Calculated properties

[DFT (r2SCAN)] RuP4 (C2/c), (10-2) face: E_vac − E_VBM = 5.2 eV
[r²SCAN+U] CrBO3 (R-3c), (10-14) surface: E_vac − E_VBM = 6.7 eV
[DFT (r2SCAN)] InGa2Al2Sb5 (C2), (20-1) face: E_vac − E_VBM = 4.9 eV
[DFT (r2SCAN)] PrNdW2N6 (Pc), (010) face (remark: 4f levels left out): E_vac − E_VBM = 5.4 eV
[r²SCAN+rVV10] CdBeTe2 (I-42d), (102) face: E_vac − E_VBM = 5.5 eV
[DFT (r2SCAN)] KCdAs (Pbca), (010) face: E_vac − E_VBM = 3.1 eV
[DFT (r2SCAN)] Tl2NiTiO6 (P2_1/c), (11-2) face: E_vac − E_VBM = 6.0 eV
[r²SCAN+rVV10] Cs2NaPd3IrTe6 (R-3m), (0001) face: E_vac − E_VBM = 2.9 eV
[r²SCAN+rVV10] CaCo2SiO6 (C2/m), (10-1) face, without spin polarization: E_vac − E_VBM = 4.8 eV
[DFT (r2SCAN)] Gd4Ti3O12 (P-1), (010) face: E_vac − E_VBM = 5.6 eV
[DFT (r2SCAN)] ordered In0.25Ga0.75As (I-42m), (102) face: E_vac − E_VBM = 5.2 eV
[DFT (r2SCAN)] MgCdZn2P4 (P2_1), (001) face: E_vac − E_VBM = 4.4 eV